DFT results

transition-state theory on rev-vdW-DF2//r²SCAN+rVV10 run on amorphous SiO2 with a methylated surface, used as a model of SiOCH, having 2.8 Si-CH3 and 1.4 OH per square nanometer, reaction O-H* + RuCp2 → O-Ru(C5H5)* + CpH (RuCp2 = bis(cyclopentadienyl)ruthenium) at a full inhibitor layer of acetic acid (bound by AcOH + OH* → C2H3O2* + H2O; 0.7 per nm²), 1.45 nm² slab cell, gas phase at 10 Pa (remark: not checked against measurements; one patch of a glass that a learned potential made; the slab may have a lower form; with estimated vibrations) finished: lg(r_net / s⁻¹) per site, competing pathways excluded, T = 150 °C = -25.6, lg(r_net / s⁻¹) per site, competing pathways excluded, T = 250 °C = -19.9, lg(r_net / s⁻¹) per site, competing pathways excluded, T = 350 °C = -16.1
transition-state theory on optB88-vdW//r²SCAN+rVV10 run on a-Si3N4 with 4.3 NH2/nm² and 4.3 NH/nm², reaction RuO4 → RuO4* (in which the surface's Si-N bond parts) at a full inhibitor layer of pivalic acid (bound by tBuCOOH + NH2* → C5H9O2* + NH3; 3.4 per nm²), 1.16 nm² slab cell, gas phase at 10 Pa (remark: not checked against measurements; a structure isn't fully relaxed; from a constrained structure, not a true saddle; its edge-sharing tetrahedra may be unusually reactive; its electronic state is in doubt; one patch of a glass that a learned potential made; other bonds change too; the final products' energy is unknown; the slab has a lower form; with estimated vibrations) finished: lg(r_net / s⁻¹) per site, competing pathways excluded, T = 150 °C = -45.5, lg(r_net / s⁻¹) per site, competing pathways excluded, T = 250 °C = -36.7, lg(r_net / s⁻¹) per site, competing pathways excluded, T = 350 °C = -30.6
transition-state theory on r²SCAN+rVV10 run on amorphous WO3 with 4.1 × 10¹⁴ OH/cm² (model of W native oxide), reaction Hf(NO3)4 → Hf(NO3)3* + NO3*, 1.46 nm² slab cell, gas phase at 10 Pa (remark: this method missed its lab check on sticking probabilities; one patch of a glass that a learned potential made; the product can fall back, so it assumes a further step that takes 1 s; the saddle covers only part of the step; with estimated vibrations) finished: lg(r_net / s⁻¹) per site, competing pathways excluded, T = 150 °C = -1.0, lg(r_net / s⁻¹) per site, competing pathways excluded, T = 250 °C = -2.9, lg(r_net / s⁻¹) per site, competing pathways excluded, T = 350 °C = -4.7, lg(r_net / s⁻¹) per site, competing pathways excluded, T = 450 °C = -6.1
transition-state theory on rev-vdW-DF2//r²SCAN+rVV10 run on clean (110) surface of tungsten, reaction AlMe2(OiPr) → AlC4H10O* + CH3* (AlMe2(OiPr) = isopropoxodimethylaluminium) at a full inhibitor layer of butanethiol (bound by BuSH → C4H9* + S* + ½ H2; 2.7 per nm²), less one molecule per cell,, 1.48 nm² slab cell, gas phase at 10 Pa (remark: not checked against measurements; the product can fall back, so it assumes a further step that takes 1 s; with estimated vibrations) finished: lg(r_net / s⁻¹) per site, competing pathways excluded, T = 150 °C = 0.6, lg(r_net / s⁻¹) per site, competing pathways excluded, T = 250 °C = 0.5, lg(r_net / s⁻¹) per site, competing pathways excluded, T = 350 °C = 0.3